Computed values

| Compound | Case | Functional | Remark | Thermochemical reaction threshold ΔE(0 K) [eV] |
|---|---|---|---|---|
| gas-phase dissociative electron capture by CHF2OCH3 producing the rearrangement ion [CH3OCF2]⁻ and a free H atom | parent molecule: difluoromethyl methyl ether | ωB97M-V//ωB97X-D3(BJ) | not checked against measurements | 0.48 |
| gas-phase ion-pair formation e⁻ + TaMe3 → TaMe2⁺ + CH3⁻ + e⁻ | - | r²SCAN-D4//ωB97X-D3(BJ) | not checked against measurements; a ground state's spin is unsure | 9.62 |
| gas-phase ion-pair formation e⁻ + MoCp2H → MoCp2⁺ + H⁻ + e⁻ | - | r²SCAN-D4//ωB97X-D3(BJ) | not checked against measurements | 7.83 |
| the gas-phase dissociative electron attachment e⁻ + CoF2(NH2) → CoF(NH2)⁻ + F | - | ωB97M-V//ωB97X-D3(BJ) | not checked against measurements | 1.85 |
| gas-phase negative ion formation via e⁻ + AlOI → AlO + I⁻ | - | ωB97M-V//ωB97X-D3(BJ) | not checked against measurements | -0.05 |
| gas-phase dissociative ionization e⁻ + Nb(NtBu)(OH)2 → Nb(OH)2 + NtBu⁺ (rearranged) + 2 e⁻ | - | ωB97M-V//ωB97X-D3(BJ) | not checked against measurements | 11.09 |
| gas-phase dissociative electron attachment e⁻ + CH3C≡CH → C2H⁻ + CH3 | parent molecule: propyne | ωB97M-V//ωB97X-D3(BJ) | not checked against measurements | 2.43 |
| gas-phase dissociative ionization e⁻ + Mo(PhEt)(CO) → Mo(CO)⁺ + PhEt + 2 e⁻ | PhEt: ethylbenzene | B2GP-PLYP-D3(BJ)//ωB97X-D3(BJ) | not checked against measurements | 9.61 |
| gas-phase dissociative ionization e⁻ + ReO2(OMe) → ReO2⁺ + OCH3 + 2 e⁻ | - | B2GP-PLYP-D3(BJ)//ωB97X-D3(BJ) | not checked against measurements; a ground state's spin is unsure | 14.01 |
| TaCl4⁺ + SiH3⁻ channel in the electron-impact ion-pair dissociation of gas-phase Ta(SiH3)Cl4 | - | r²SCAN-D4//ωB97X-D3(BJ) | not checked against measurements | 7.58 |
| the gas-phase dissociative electron attachment e⁻ + SiFBr2 → SiBr2⁻ + F | - | CCSD(T)//ωB97X-D3(BJ) | not checked against measurements | 3.18 |
| gas-phase reaction of Se(NH2) with a free electron to produce Se and the NH2⁻ anion | - | B2GP-PLYP-D3(BJ)//ωB97X-D3(BJ) | not checked against measurements | 2.03 |
| the gas-phase dissociative electron attachment e⁻ + Co(CO)2(NO)(PH3) → Co(CO)(NO)(PH3)⁻ + CO | - | ωB97M-V//ωB97X-D3(BJ) | not checked against measurements; spin-contaminated | 0.26 |
| gas-phase formation of a rearranged SiH3O⁺ ion via e⁻ + SiCl3(OSiH3) → SiCl3 + SiH3O⁺ + 2e⁻ | - | PBE0-D3(BJ)//ωB97X-D3(BJ) | not checked against measurements | 11.78 |
| gas-phase ion-pair formation e⁻ + La(tBu)Cl2 → LaCl2⁻ + tBu⁺ + e⁻ | - | r²SCAN-D4//ωB97X-D3(BJ) | not checked against measurements | 7.85 |
| CCl2Br⁻ + Cl dissociation channel of electron attachment to an isolated CCl3Br molecule | - | r²SCAN-D4//ωB97X-D3(BJ) | not checked against measurements | 0.68 |